| formula | symmetry | system | theory | computed band-gap energy [eV] | observed |
|---|---|---|---|---|---|
| cubic BaSnO3 | Pm-3m | +3% biaxial strain in the (111) plane | SCAN | 0.83 | unstrained BaSnO3 (perovskite, Pm-3m): band gap 3.1 eV |
| NbReS4 | - | isolated sheet, +0.8% biaxial strain in its plane | r2SCAN meta-GGA | 1.13 | - |